First-principles data

DFT-LDA predicts that GeNiPtSi (Pmn2_1, #31) (+1.5% uniaxial strain along [010]) has a longest center-to-vertex distance in the Si coordination polyhedron of 2.470 angstrom and an average lateral strain of -0.581 %.
r2SCAN meta-GGA predicts that GeSi (Ama2, #40) (+0.8% uniaxial strain along [100]) has a longest center-to-vertex distance in the Si coordination polyhedron of 2.420 angstrom and an average lateral strain of -0.148 %.
DFT (PBEsol) predicts that GeNi2Si (P2_1, #4) (-1.2% biaxial strain in the (001) plane) has a longest center-to-vertex distance in the Si coordination polyhedron of 2.923 angstrom and a strain component in the direction normal to (001) of 1.949 %.
DFT-LDA gives HfSi4Ti3 (Pmn2_1, #31) (-1.5% biaxial strain in the (001) plane) a longest center-to-vertex distance in the Si coordination polyhedron of 2.862 angstrom and a strain component in the direction normal to (001) of 0.812 %.
r2SCAN meta-GGA predicts that Si4TiZr3 (Pm, #6) (-2% uniaxial strain along [010]) has a longest center-to-vertex distance in the Si coordination polyhedron of 2.977 angstrom and an average lateral strain of 0.588 %.
r2SCAN meta-GGA predicts that nickel monosilicide (Pmmn, #59) has a longest center-to-vertex distance in the Si coordination polyhedron of 2.372 angstrom.
r2SCAN meta-GGA gives MoNbSi8W2 (Cmmm, #65) a longest center-to-vertex distance in the Si coordination polyhedron of 2.653 angstrom.
r2SCAN meta-GGA predicts that Ge3Si5 (Cmm2, #35) (+0.8% uniaxial strain along [010]) has a longest center-to-vertex distance in the Si coordination polyhedron of 2.405 angstrom and an average lateral strain of -0.154 %.
DFT (PBE) gives CSi4Sn (Cm, #8) (-1.5% biaxial strain in the (010) plane) a longest center-to-vertex distance in the Si coordination polyhedron of 2.564 angstrom and a strain component in the direction normal to (010) of 0.906 %.
DFT (PBE) predicts that PtNi7Si8 (Cm) (at 2.5 GPa) has a longest center-to-vertex distance in the Si coordination polyhedron of 2.792 angstrom and a relative change in volume ΔV/V0 of -1.431 %.
DFT (PBE) gives NbScSi2 (Pmc2_1, #26) (-1% biaxial strain in the (001) plane) a longest center-to-vertex distance in the Si coordination polyhedron of 2.851 angstrom and a strain component in the direction normal to (001) of 0.899 %.
DFT (PBE) predicts that Li6MoO8Si (Pm, #6) (+3% biaxial strain in the (001) plane) has a longest center-to-vertex distance in the Si coordination polyhedron of 1.674 angstrom and a strain component in the direction normal to (001) of -1.781 %.
DFT (PBEsol) predicts that Si4TaTi2Zr (Pmmm, #47) (at 2 GPa) has a longest center-to-vertex distance in the Si coordination polyhedron of 2.934 angstrom and a relative change in volume ΔV/V0 of -1.372 %.
DFT (PBEsol) predicts that GeSi2 (Imma, #74) (at 1.5 GPa) has a longest center-to-vertex distance in the Si coordination polyhedron of 2.393 angstrom and a relative change in volume ΔV/V0 of -1.668 %.
DFT (PBE) gives Ge2HfSi6Ti3 (P2, #3) (at 6 GPa) a longest center-to-vertex distance in the Si coordination polyhedron of 3.289 angstrom and a relative change in volume ΔV/V0 of -4.108 %.
DFT (PBE) gives ScSi2V (Pmn2_1, #31) (-1% biaxial strain in the (001) plane) a longest center-to-vertex distance in the Si coordination polyhedron of 2.968 angstrom and a strain component in the direction normal to (001) of 0.612 %.
r2SCAN meta-GGA gives Si4GeSn3 (Cm) (-1% uniaxial strain along [100]) a longest center-to-vertex distance in the Si coordination polyhedron of 2.598 angstrom and an average lateral strain of 0.220 %.
DFT (PBEsol) predicts that GeO6Si2 (C222, #21) (+1% biaxial strain in the (010) plane) has a longest center-to-vertex distance in the Si coordination polyhedron of 1.623 angstrom and a strain component in the direction normal to (010) of -1.238 %.
DFT (PBEsol) predicts that GePt2Si (P2_1/m, #11) (+1.5% biaxial strain in the (010) plane) has a longest center-to-vertex distance in the Si coordination polyhedron of 2.947 angstrom and a strain component in the direction normal to (010) of -1.755 %.
DFT (PBE) predicts that SnSi7 (Pm) (+0.75% biaxial strain in the (100) plane) has a longest center-to-vertex distance in the Si coordination polyhedron of 2.596 angstrom and a strain component in the direction normal to (100) of -0.236 %.
DFT (PBEsol) gives Pt3Si2Zn3 (Pmmm, #47) (at 8 GPa) a longest center-to-vertex distance in the Si coordination polyhedron of 2.759 angstrom and a relative change in volume ΔV/V0 of -4.048 %.
r2SCAN meta-GGA gives WGeSi (Ibam) a longest center-to-vertex distance in the Si coordination polyhedron of 2.722 angstrom.
DFT (PBEsol) predicts that GeSiTi2 (Pmmm, #47) (+1.5% biaxial strain in the (001) plane) has a longest center-to-vertex distance in the Si coordination polyhedron of 2.864 angstrom and a strain component in the direction normal to (001) of -1.940 %.
DFT (PBE) gives GeO7SiY2 (Cm, #8) (-1% uniaxial strain along [001]) a longest center-to-vertex distance in the Si coordination polyhedron of 1.656 angstrom and an average lateral strain of 0.341 %.
DFT (PBE) predicts that O4SiSn (C2, #5) (-1% uniaxial strain along [001]) has a longest center-to-vertex distance in the Si coordination polyhedron of 1.642 angstrom and an average lateral strain of 0.117 %.
DFT (PBEsol) gives Si4TaTi3 (Pmmm, #47) (-3% uniaxial strain along [001]) a longest center-to-vertex distance in the Si coordination polyhedron of 2.882 angstrom and an average lateral strain of 1.397 %.
DFT (PBEsol) predicts that Ge3N8Si3 (C2, #5) (-2% biaxial strain in the (100) plane) has a longest center-to-vertex distance in the Si coordination polyhedron of 1.755 angstrom and a strain component in the direction normal to (100) of 2.335 %.
DFT (PBEsol) gives Ge2O8SiSn (Immm, #71) (+1.5% uniaxial strain along [001]) a longest center-to-vertex distance in the Si coordination polyhedron of 2.002 angstrom and an average lateral strain of -0.133 %.
DFT-LDA predicts that magnesium metasilicate (Pbcn, #60) (+1.2% biaxial strain in the (001) plane) has a longest center-to-vertex distance in the Si coordination polyhedron of 1.668 angstrom and a strain component in the direction normal to (001) of -0.713 %.
DFT (PBEsol) predicts that FeB-type HfSi (Pnma) has a longest center-to-vertex distance in the Si coordination polyhedron of 2.872 angstrom.
r2SCAN meta-GGA gives Hf2NiSi4Zr (Pm, #6) (-1% uniaxial strain along [010]) a longest center-to-vertex distance in the Si coordination polyhedron of 3.152 angstrom and an average lateral strain of 0.536 %.
r2SCAN meta-GGA predicts that HfMg4O8Si (C2/m, #12) (at 8 GPa) has a longest center-to-vertex distance in the Si coordination polyhedron of 1.862 angstrom and a relative change in volume ΔV/V0 of -4.403 %.